crystal	space group	functional	As–neighbour distance averaged over the 9 closest atoms [Å]
Ca4BiAsO	Cmcm, #63	r²SCAN	3.222
Mg4SbAsN	Cmcm, #63	r²SCAN	2.945